Ga4AlSb5 (Imm2), (100) surface, 6.6 Å film
functional: GGA-PBE
ionisation energy: 4.7 eV

(110) Heusler TaRu<sub>2</sub>Al surface (Fm-3m), slab thickness = 6.5 Å
functional: GGA-PBEsol
mean NN distance: 2.586 Å
geometric slab thickness excluding atomic radii: 4.606 Å
separation of the closest pair of atoms: 2.557 Å

PdAu<sub>2</sub> (I4/mmm)
functional: r²SCAN
average electron speed at the Fermi level: 8.788 10⁵ m/s

CoNiF<sub>4</sub> (Cmmm)
functional: r2SCAN+rVV10
total magnetic moment per atom: 0.8 Bohr magnetons per atom

Bi<sub>2</sub>InSbTe<sub>3</sub>Se<sub>3</sub>, ultrathin sheet
functional: HSE06@PBE
ionisation energy: 5.7 eV

HfZrNbS<sub>6</sub> (Cm), P on the S site (next to 1 Nb and 2 Zr), 5.56% P-doped
functional: PBE+D3(BJ)
D(E) averaged from about 0.4 eV below to about 0.4 eV above E<sub>F</sub>: 0.259 states/eV per atom

CaPbB₄C₄ (I422)
functional: MACE-MPA-0 (machine-learned potential)
enthalpy of formation: 0.0 eV per atom

Au (Im-3m), (111) surface, 7.5 Å film
functional: GGA-PBEsol
D(E) averaged from about 0.2 eV below to about 0.2 eV above E<sub>F</sub>: 0.311 states/eV per atom

(11-20) AlBNSb surface (P3m1), slab thickness = 6.8 Å
functional: r²SCAN
mean NN distance: 1.775 Å
geometric slab thickness excluding atomic radii: 6.317 Å
separation of the closest pair of atoms: 1.411 Å

Fe<sub>3</sub>Co (Pmma)
functional: LDA
remark: doubtful: it includes the strain energy of another functional's geometry
enthalpy of formation: 0.0 eV per atom

ordered LaGe<sub>0.5</sub>Si<sub>0.5</sub> (Amm2), neutral La vacancy (7-fold site), simulation box of 32 atoms
functional: GGA-PBE
D(E) averaged from about 0.4 eV below to about 0.4 eV above E<sub>F</sub>: 0.798 states/eV per atom

(001) Ta<sub>2</sub>WSi<sub>6</sub> surface (C222), slab thickness = 6.5 Å
functional: r²SCAN
remark: doubtful: it includes the strain energy of another functional's geometry
surface energy per unit area: 2.4 J/m²

HfTiN (Pmn21), neutral Ti-on-Hf antisite, 24-atom cell, from the pure elements
functional: GGA-PBE
formation energy: -0.1 eV

Ca<sub>3</sub>NbO<sub>4</sub> (Pm-3m)
functional: GGA-PBEsol
a-axis lattice constant: 4.626 Å
crystallographic density D<sub>x</sub>: 4.648 g cm⁻³
mean NN distance: 2.313 Å
mean nearest-neighbour (NN) distance of calcium for a coordination number of 6: 2.313 Å

(100) SnSi<sub>2</sub>CGe<sub>2</sub> surface (Imm2), slab thickness = 7.5 Å
functional: LDA
E<sub>vac</sub> − E<sub>F</sub>: 5.0 eV

(11-20) RbSbF<sub>6</sub> surface (R-3), slab thickness = 7.7 Å
functional: LDA
ionisation energy: 10.0 eV